DFT results

TlPb2SbS4 [Cm] | r2SCAN | effective hole mass mh* along the direction of largest mass: 1.42 mₑ | m*_DOS,h: 1.25 mₑ | splitting between the top two valence bands at the VBM: 0.62 eV | smallest energy separation to the next band among states near the valence band maximum: 0.51 eV | heaviest directional mass among electrons and holes: 1.42 mₑ
CuFeS2 (copper iron sulfide) [P-4m2, tetragonal] | r²SCAN+rVV10 (remark: or more) | effective hole mass mh* along the direction of largest mass: 50 mₑ
rhombohedral chromium sesquisulfide | r2SCAN | effective hole mass mh* along the direction of largest mass: 1.20 mₑ | splitting between the top two valence bands at the VBM: 0.06 eV | minimum energy separation to the next conduction band for states near the CBM: 0.00 eV | smallest energy separation to the next band among states near the valence band maximum: 0.00 eV
Ga2AsSeBr [Cmc21, orthorhombic] | r2SCAN | effective hole mass mh* along the direction of largest mass: 19.34 mₑ | splitting between the top two valence bands at the VBM: 0.28 eV | minimum energy separation to the next conduction band for states near the CBM: 0.17 eV | smallest energy separation to the next band among states near the valence band maximum: 0.11 eV | average in-plane electron effective mass (r2SCAN): 0.21 mₑ
HgAs2O6 [P-31m, trigonal] | r2SCAN | effective hole mass mh* along the direction of largest mass: 1.33 mₑ | splitting between the top two valence bands at the VBM: 0.04 eV | minimum direct CB1–CB2 splitting near the CBM: 3.98 eV | smallest energy separation to the next band among states near the valence band maximum: 0.00 eV
Li2BeSiTe4 [I-4, tetragonal] | r2SCAN | effective hole mass mh* along the direction of largest mass: 0.65 mₑ | splitting between the top two valence bands at the VBM: 0.26 eV | minimum energy separation to the next conduction band for states near the CBM: 0.97 eV | smallest energy separation to the next band among states near the valence band maximum: 0.19 eV
HfZrN2S [P3m1, trigonal] | r2SCAN | effective hole mass mh* along the direction of largest mass: 0.58 mₑ | splitting between the top two valence bands at the VBM: 1.01 eV | minimum energy separation to the next conduction band for states near the CBM: 1.96 eV | smallest energy separation to the next band among states near the valence band maximum: 0.90 eV
Tl17O7Br3 [P63/mmc, hexagonal] | r²SCAN+rVV10 | effective hole mass mh* along the direction of largest mass: 6.29 mₑ | splitting between the top two valence bands at the VBM: 0.02 eV | minimum energy separation to the next conduction band for states near the CBM: 0.00 eV | smallest energy separation to the next band among states near the valence band maximum: 0.00 eV | magnitude of the exchange splitting of the conduction band edge: 0.00 eV | depth of the highest opposite-spin valence state below the valence band maximum: 0.00 eV
Sr2Cd2As3 [C2/m, monoclinic] | r²SCAN+rVV10 | effective hole mass mh* along the direction of largest mass: 3.51 mₑ | splitting between the top two valence bands at the VBM: 0.59 eV | minimum energy separation to the next conduction band for states near the CBM: 0.49 eV | smallest energy separation to the next band among states near the valence band maximum: 0.31 eV | average effective mass of the heavier carrier: 0.38 mₑ | e–h directional contrast: 3.8
CaGeN2 [I-42d] | r2SCAN | effective hole mass mh* along the direction of largest mass: 1.98 mₑ | splitting between the top two valence bands at the VBM: 0.71 eV | minimum direct CB1–CB2 splitting near the CBM: 1.14 eV | smallest energy separation to the next band among states near the valence band maximum: 0.61 eV | magnitude of the exchange splitting of the conduction band edge: 0.00 eV | depth of the highest opposite-spin valence state below the valence band maximum: 0.00 eV
Rb2HgCdBr6 [Fm-3m] | r²SCAN+rVV10 | effective hole mass mh* along the direction of largest mass: 0.59 mₑ | splitting between the top two valence bands at the VBM: 0.00 eV | minimum energy separation to the next conduction band for states near the CBM: 4.41 eV | smallest energy separation to the next band among states near the valence band maximum: 0.00 eV | magnitude of the exchange splitting of the conduction band edge: 0.00 eV | depth of the highest opposite-spin valence state below the valence band maximum: 0.00 eV
AlSiSe3 [R-3, rhombohedral] | r²SCAN+rVV10 | effective hole mass mh* along the direction of largest mass: 1.05 mₑ | splitting between the top two valence bands at the VBM: 0.87 eV | minimum energy separation to the next conduction band for states near the CBM: 0.89 eV | smallest energy separation to the next band among states near the valence band maximum: 0.56 eV | mean valence-band hole mass parallel to the layers: 1.05 mₑ
AgZn2GaTe4 [Pmn21] | r²SCAN+rVV10 | effective hole mass mh* along the direction of largest mass: 1.10 mₑ | splitting between the top two valence bands at the VBM: 0.04 eV | minimum energy separation to the next conduction band for states near the CBM: 0.28 eV | smallest energy separation to the next band among states near the valence band maximum: 0.00 eV | magnitude of the exchange splitting of the conduction band edge: 0.00 eV | depth of the highest opposite-spin valence state below the valence band maximum: 0.00 eV
AlAsO4 (aluminium arsenate) [I41md, tetragonal] | r2SCAN | effective hole mass mh* along the direction of largest mass: 1.98 mₑ | splitting between the top two valence bands at the VBM: 0.63 eV | minimum energy separation to the next conduction band for states near the CBM: 2.83 eV | smallest energy separation to the next band among states near the valence band maximum: 0.57 eV
stannite Cu2MnSnSe4 [I-42m] | r2SCAN | effective hole mass mh* along the direction of largest mass: 1.10 mₑ | splitting between the top two valence bands at the VBM: 0.05 eV | minimum energy separation to the next conduction band for states near the CBM: 1.22 eV | smallest energy separation to the next band among states near the valence band maximum: 0.01 eV | magnitude of the exchange splitting of the conduction band edge: 0.00 eV | depth of the highest opposite-spin valence state below the valence band maximum: 0.00 eV
SrHfN2 [P4/nmm] | a calculation of effective masses (r²SCAN on HSE06's structure, without spin-orbit coupling) | effective hole mass mh* along the direction of largest mass: 13.27 mₑ | splitting between the top two valence bands at the VBM: 0.00 eV | minimum energy separation to the next conduction band for states near the CBM: 0.61 eV | smallest energy separation to the next band among states near the valence band maximum: 0.00 eV
Na4CO4 [I-42m, tetragonal] | a calculation of effective masses (r²SCAN on HSE06's structure, without spin-orbit coupling) | effective hole mass mh* along the direction of largest mass: 15.92 mₑ | splitting between the top two valence bands at the VBM: 0.28 eV | minimum vertical separation between the two lowest conduction bands near the CBM (r2SCAN): 4.81 eV | smallest energy separation to the next band among states near the valence band maximum: 0.07 eV | magnitude of the exchange splitting of the conduction band edge: 0.00 eV | depth of the highest opposite-spin valence state below the valence band maximum: 0.00 eV
Tl3SeI [R-3, rhombohedral] | r²SCAN+rVV10 | effective hole mass mh* along the direction of largest mass: 1.76 mₑ | splitting between the top two valence bands at the VBM: 0.53 eV | minimum energy separation to the next conduction band for states near the CBM: 1.06 eV | smallest energy separation to the next band among states near the valence band maximum: 0.42 eV | average effective mass of the heavier carrier: 0.44 mₑ
BiBr3 (bismuth tribromide) [C2/m, monoclinic] | r²SCAN+rVV10 | effective hole mass mh* along the direction of largest mass: 3.06 mₑ | splitting between the top two valence bands at the VBM: 0.23 eV | minimum energy separation to the next conduction band for states near the CBM: 0.59 eV | smallest energy separation to the next band among states near the valence band maximum: 0.00 eV | average effective mass of the heavier carrier: 2.05 mₑ | mean effective mass ratio max(me*, mh*)/min(me*, mh*): 2.81
IrSbSe [Pca21, orthorhombic] | r2SCAN | effective hole mass mh* along the direction of largest mass: 0.61 mₑ | splitting between the top two valence bands at the VBM: 0.41 eV | minimum energy separation to the next conduction band for states near the CBM: 0.45 eV | smallest energy separation to the next band among states near the valence band maximum: 0.08 eV | average effective mass of the heavier carrier: 0.71 mₑ
Ba2H3Br [P-3m1, trigonal] | r²SCAN+rVV10 | effective hole mass mh* along the direction of largest mass: 28.11 mₑ | splitting between the top two valence bands at the VBM: 2.50 eV | minimum energy separation to the next conduction band for states near the CBM: 0.93 eV | smallest energy separation to the next band among states near the valence band maximum: 2.26 eV | average effective mass of the heavier carrier: 0.53 mₑ | mean effective mass ratio max(me*, mh*)/min(me*, mh*): 1.10
KAgY2S4 [R-3m, rhombohedral] | r2SCAN | effective hole mass mh* along the direction of largest mass: 6.14 mₑ | splitting between the top two valence bands at the VBM: 0.00 eV | p-type Nv*K*: 2.6
SrGa2P2 [P63/mmc, hexagonal] | r²SCAN+rVV10 | effective hole mass mh* along the direction of largest mass: 0.37 mₑ | splitting between the top two valence bands at the VBM: 1.51 eV | minimum energy separation to the next conduction band for states near the CBM: 0.00 eV | smallest energy separation to the next band among states near the valence band maximum: 1.38 eV | average effective mass of the heavier carrier: 0.34 mₑ | e–h directional contrast: 25.9
LiMnP [P4/nmm] | r2SCAN | effective hole mass mh* along the direction of largest mass: 17.15 mₑ | splitting between the top two valence bands at the VBM: 0.00 eV | minimum energy separation to the next conduction band for states near the CBM: 0.00 eV | smallest energy separation to the next band among states near the valence band maximum: 0.00 eV